DFT results

According to ωB97X-D3(BJ), the transition-state structure for vapor-phase formation of CH4 and Si(OSiH3)3(NHC6H5) from C6H5NH2 and Si(CH3)(OSiH3)3 (singlet path; second reactant: a molecular model of a methyl; surface modeled: a low-k organosilicate) has a H-N distance (breaking bond) of 1.23 Å, a H-N Mayer bond order (breaking bond) of 0.44, a Si-C distance (breaking bond) of 2.26 Å, a Si-C Mayer bond order (breaking bond) of 0.66, a H-C distance (forming bond) of 1.47 Å and a H-C Mayer bond order (forming bond) of 0.41.

According to PBE0-D3(BJ)//ωB97X-D3(BJ), gaseous AlCl2(NMe2) (name: dichloro(dimethylamido)aluminium) (remark: not checked against measurements) has an adiabatic ionization energy of 8.28 eV, an adiabatic electron affinity of 0.79 eV and an anion vertical detachment energy of 1.84 eV.

At the CCSD(T)//ωB97X-D3(BJ) level, the gas-phase electron-impact dissociative ionization e + IrO2I → IrO2⁺ + I + 2e (remark: not checked against measurements; some of this molecule's thresholds have a large triples correction; includes a large, rough spin-orbit shift) shows a thermochemical threshold energy at 0 K of 12.90 eV.

At the LAK on r²SCAN geometries level, an O atom (neighbours Zn at 1.99 Å (which has 4 O), Zn at 2.01 Å (4 O), In at 2.14 Å (5 O), In at 2.31 Å (6 O); 2.35 Å from the defect) at interstitial H (charge -1; as H on metal; nearest metals Zn at 1.5 Å, In at 2.2 Å, Zn at 2.5 Å, In at 2.6 Å and Zn at 2.8 Å) in amorphous oxide of In and Zn in the atomic ratio 1:2 (remark: such values missed their lab check; a learned potential made the glass; usually not the lowest form at this charge; includes a lasting rearrangement of the glass) shows a quadrupole coupling C_Q of ¹⁷O of 2.61 MHz and a field-gradient asymmetry η of 0.37.

At the r²SCAN on HSE06 geometries level, B on Si's site next to interstitial Mn in diamond cubic Si in Fd-3m (charge 0, spin 2, about Cs symmetry, nucleus: Si with 4 Si at 2.36 to 2.41 Å and 1 Mn at 2.76 Å, 2.76 Å from the atom with the most spin) (remark: the isotropic part lacks core polarization) shows an isotropic ²⁹Si hyperfine coupling a of -5.58 MHz and an axial ²⁹Si hyperfine coupling b (A∥ = a + 2b) of -1.68 MHz.

At the r²SCAN level, B segregant at the N-terminated Ir(111)/TiN(111) coincidence interface (area per solute 1.02 nm², supercell with 16:13 surface cells, rotation angle 13.9°, in-plane strains in TiN of 0.8% and 0.8%) (remark: this method missed its lab check; an idealized interface, with no sites tried inside the TiN) shows a Rice-Wang change in the work of separation per solute atom (negative if embrittling) (solute on the TiN fracture surface) of -0.77 eV and a change in the work of separation per area (solute on the TiN fracture surface) of -0.12 J/m².

At the r²SCAN on r²SCAN+rVV10 geometries level, reacted MeSH (split into CH3S (on Mo) and H (on Mo)) on Mo(110), with half a layer of O in threefold hollows (2×1) (coverage 0.89 per nm²) (remark: other products may be lower) shows a work function with the adsorbate of 4.53 eV.

According to LDA, rhombohedral KNbO3 (remark: the same calculation in r2SCAN+rVV10 missed its lab check; the cell is polar, so this may be a frozen ferroelectric's response; one mode may be slightly unstable) has a static dielectric constant (at 0 K) of 78.

At the HSE06 + Boltzmann transport with a constant relaxation time level, BaSb2 in P21/m (r2SCAN structure, axes b < a < c) (remark: the same calculation in r2SCAN missed its lab check on Hall coefficients for a constant mean free path; without dispersion, so weakly bound layers or chains may lie too far apart; its Fermi surface is small, so slight doping could change this greatly; this method found a gap on its coarse mesh, which may be false) shows an ordinary weak-field Hall coefficient at 295 K (negative if electron-like) (averaged over directions) of -1690 ×10⁻¹⁰ m³/C.

At the LDA on r²SCAN geometries level, the (111) superlattice intrinsic stacking fault in TiAl in P4/mmm, no. 123 (displacement 1/6[11-2], 3% out-of-plane compression, constant-stress work term included) (remark: the same calculation in r2SCAN missed its lab check) shows a fault energy of 132 mJ/m².

At the transition-state theory on r²SCAN+rVV10 level, the reaction [C6H13S]* + HfCl4 → Cl* + [C6H13S]HfCl3 at a full inhibitor layer of hexanethiol (bound by HexSH → C6H13S* + ½ H2; 6.1 per nm²) on bare Cu(111) (1.48 nm² cell, gas at 10 Pa) (remark: not checked against measurements; from a constrained structure, not a true saddle; the final products' energy is unknown; with estimated vibrations) shows a log10 of the net rate per site in s⁻¹, ignoring competing reactions (150 °C) of -36.2, a log10 of the net rate per site in s⁻¹, ignoring competing reactions (250 °C) of -29.3 and a log10 of the net rate per site in s⁻¹, ignoring competing reactions (350 °C) of -24.5.

At the HSE06 on r²SCAN geometries level, an In atom (bonded to 4 O at 2.04 to 2.19 Å) in amorphous InGaZnO4 cooled from the melt at 3 K/ps (defect-free, melt-quenched sample 7) (remark: such values missed their lab check, which had only other elements; a learned potential made the glass) shows a quadrupole coupling C_Q of ¹¹⁵In of -332 MHz.

At the RPBE//rev-vdW-DF2 level, a (021) slab of ZrSi2 in Cmcm, no. 63 (outer planes as cut: Si/Si/Si/Zr at depths of 0.0/0.9/1.3/2.0 Å, axes: 3.7 × 14.8 × 3.7 Å) (remark: not checked against measurements; the surface reconstructs far from this termination) shows a surface energy (at mid-range chemical potentials) of 1.4 J/m2.

At the HSE06 on r²SCAN+rVV10 geometries level, tetragonal (P42/nmc) ZrO2 with Mg on 3.12% of the cation sites and compensating vacancies on 1.56% of the O sites (clamped to the polar phase's (111) plane at +1% biaxial strain, in its own lowest orientation, one quasi-random Zr31MgO63 cell) (remark: not checked against measurements) shows a highest filled level relative to the polar Pca21 film's (aligned at the anions) of -0.15 eV and a lowest empty level relative to the polar Pca21 film's (aligned at the anions) of 0.32 eV.

According to HSE06, a defect pair of Si-site Ge and an interstitial F atom in α-quartz SiO2 (charge 0, spin 1/2, about C1 symmetry, nucleus: O with 2 Si at 1.61 Å, 2.75 Å from the atom with the most spin) (remark: HSE06, which gave the structure, may spread the hole too far) has a net p spin on the atom (in its PAW sphere) of 0.012 electrons.

At the scalar-relativistic r²SCAN level, a two-atom system of uncharged F and Os in free space (putative electronic ground state) shows an energy of the next electron configuration found above the lowest (0.3 Å apart) of 0.46 eV, an energy of the next electron configuration found above the lowest (0.6 Å apart) of 0.24 eV, an energy of the next electron configuration found above the lowest (0.7 Å apart) of 0.88 eV, an energy of the next electron configuration found above the lowest (1.3 Å apart) of 0.19 eV, an energy of the next electron configuration found above the lowest (1.4 Å apart) of 0.56 eV and an energy of the next electron configuration found above the lowest (1.5 Å apart) of 0.71 eV.

According to DD-PBE0 on HSE06 geometries, S on O's site in monoclinic HfO2 in P21/c (charge +1, spin 1/2, on the O site with 3 Hf at a mean 2.08 Å, about C1 symmetry, nucleus: Hf with 6 O at 2.06 to 2.17 Å and 1 S at 2.44 Å, 2.44 Å from the atom with the most spin) (remark: this charge is never the stable one; the isotropic part lacks core polarization) has an isotropic ¹⁷⁷Hf hyperfine coupling a of -13.5 MHz and an axial ¹⁷⁷Hf hyperfine coupling b (A∥ = a + 2b) of -0.70 MHz.

According to r²SCAN, Ce-doped orthorhombic Pbcn HfO2 with 9.38% of cation sites doped (stress-free, Hf29Ce3O64 SQS supercell, one configuration) (remark: not checked against measurements) has a calculated band gap (counting any defect levels) of 2.4 eV.

At the HSE06 on r²SCAN+rVV10 geometries level, Ce-alloyed polar Pca2₁ HfO2 with Ce on 6.25% of cation sites ((111)-oriented film at +1% epitaxial strain, biaxial, one Hf30Ce2O64 special quasirandom structure, uniform switching in which polar layers become spacers and vice versa) (remark: another path to the same state is lower) shows a calculated band gap (at the transition state) of 4.2 eV.

At the r²SCAN+rVV10 level, an N atom (bonded to N and O, and to Ni of the surface) of intact adsorbed N2O on bare NiAl (110) substrate (adsorbed at a surface density of 1.08 × 10¹⁴ per cm²) (remark: at best metastable, as a reacted form is lower) shows a bond length N-N of 1.29 Å, a bond length N-O of 1.37 Å, a bond length N-Ni (to the surface) of 2.06 Å and a height above the adsorbate-free surface's top heavy atom of 1.7 Å.

According to r²SCAN, an O atom (bonded to 4 In; to 3 In without the defect; 3.27 Å from the defect) at interstitial H (charge -1; as a hydroxyl; nearest metals In at 2.4 Å, In at 2.5 Å, In at 2.6 Å, In at 2.8 Å and In at 3.1 Å) in glassy In2O3 (remark: not checked against measurements; a learned potential made the glass; the structure isn't a minimum in HSE06; metals trap two of the electrons, and in HSE06 such forms are almost never as stable as charge +1; includes a lasting rearrangement of the glass; without the cell's charged background, about 0.2 eV higher per unit of positive charge; with the core hole its sign may differ) has an initial-state O 1s binding-energy shift (relative to its element's mean in the defect-free film) of -0.08 eV and an initial-state O 1s binding-energy shift (relative to the same atom without the defect) of 0.16 eV.

At the r²SCAN level, an O atom (bonded to 1 In and 2 Ga; 3.77 Å from the defect) at an O vacancy (charge 0; the missing O was bonded to 3 Ga; nearest metals Ga at 1.4 Å, Ga at 1.7 Å, Ga at 2.1 Å, Ga at 3.5 Å and Ga at 3.5 Å) in amorphous In-Ga-Zn oxide (In:Ga:Zn = 1:3:2) (remark: not checked against measurements; a learned potential made the glass; with the core hole its sign may differ) shows an initial-state O 1s binding-energy shift (relative to its element's mean in the defect-free film) of 0.09 eV and an initial-state O 1s binding-energy shift (relative to the same atom without the defect) of 0.08 eV.

According to scalar-relativistic r²SCAN, an isolated pair of neutral K and Pb atoms (lowest electronic state found, positive if the Pb end is positive) has a dipole moment (2.2 Å apart) of -4.44 D, a dipole moment (2.4 Å apart) of -6.06 D, a dipole moment (2.6 Å apart) of -7.12 D and a dipole moment (2.8 Å apart) of -7.88 D.

At the ωB97M-V//ωB97X-D3(BJ) level, gaseous NH2OH (name: hydroxylamine) shows a vertical ionization energy of 10.62 eV and an adiabatic ionization energy of 9.06 eV.

According to B2GP-PLYP-D3(BJ)//ωB97X-D3(BJ), the gas-phase electron-impact dissociative ionization OsH + e⁻ → Os⁺ + H + 2e⁻ (remark: not checked against measurements) has a thermochemical threshold energy at 0 K of 10.91 eV.

According to r²SCAN, substitutional F at the O site in a-InGaZnO with In:Ga:Zn = 2:3:1 (O site, d(Ga–O) = 1.84, 1.87 Å and d(In–O) = 2.07 Å in the defect-free cell) (remark: a learned potential made the glass; not checked against measurements; one site in one model) has a reaction energy of filling the O vacancy (negative if favourable) (from ½F2, charge 0 when empty and +1 when filled, Fermi level at the conduction band minimum) of -4.02 eV and a reaction energy of filling the O vacancy (negative if favourable) (from ½F2, charge +2 when empty and +1 when filled, Fermi level at the conduction band minimum) of -5.11 eV.

At the r²SCAN with HSE06 band edges level, Al at a substitutional site in Ge (growth conditions chosen to minimise the dopant's formation energy, chemical potentials of 0 eV (Al) and 0 eV (Ge) referenced to the elements) (remark: an unsure finite-size correction; not checked against measurements) shows a formation energy with Fermi level at valence band top (charge -1) of 0.32 eV and a formation energy with Fermi level in mid gap of -0.06 eV.

According to ωB97M-V/SMD//B3LYP-D4 with no outer waters, VO2F2(OH)²⁻ (aq) (trigonal-bipyramidal geometry, singlet state) has an intrinsic atomic orbital charge on V of 1.49 e, a mean intrinsic atomic orbital charge per F ligand of -0.68 e, a mean intrinsic atomic orbital charge per oxo ligand of -0.76 e, an intrinsic atomic orbital charge on the hydroxide ligand of -0.60 e and an intrinsic atomic orbital charge on the most positive H of 0.373 e.

At the ωB97X-D3(BJ) level, gaseous IrMeF3⁺ (singlet, cation of: trifluoro(methyl)iridium) shows a Ir-C distance of 2.046 Å, a Ir-F distance (center to ligand) of 1.789 Å, a smallest C-Ir-F angle of 94 degrees, a largest C-Ir-F angle of 95 degrees, a smallest F-Ir-F angle of 119 degrees and a largest F-Ir-F angle of 120 degrees.

According to r²SCAN with spin–orbit coupling + a Boltzmann size-effect model, half-Heusler MgPtSb (grain-boundary-free, perfectly rough surfaces (p = 0), orientationally averaged) (remark: not checked against measurements; its bulk resistivity comes from a calculation that missed its lab check) has a square-wire resistivity at 295 K (5 nm wide) of 36.9 μΩ cm, a square-wire resistivity at 295 K (10 nm wide) of 24.2 μΩ cm, a square-wire resistivity at 295 K (20 nm wide) of 17.9 μΩ cm and a square-wire resistivity at 295 K (50 nm wide) of 14.2 μΩ cm.

According to r²SCAN+rVV10, H2O adsorbed on the clean GaN(10-10) surface (coverage 1.01 per nm², reacted: split into OH (on Ga) and H (on N), 1 O-H bond opened) has a net Bader charge on the adsorbate's original atoms of -0.29 e and a vacuum level shift on adsorption of 0.29 eV.

At the HSE06 on r²SCAN geometries level, a Ga atom (neighbours O at 1.83, 1.85, 1.87 and 1.89 Å; nearest metal Ga at 3.07 Å; 4.64 Å from the defect) at an O vacancy (charge +1; the missing O was bonded to 3 Ga; nearest metals Ga at 1.8 Å, Ga at 1.9 Å, Ga at 2.5 Å, Zn at 3.1 Å and Ga at 3.4 Å) in amorphous oxide of Ga and Zn in the atomic ratio 5:1 (remark: a learned potential made the glass; this form is never the stable one in HSE06) shows a net s spin on the atom (in its PAW sphere) of 0.003 electrons, a net p spin on the atom (in its PAW sphere) of 0.004 electrons and a net d spin on the atom (in its PAW sphere) of 0.001 electrons.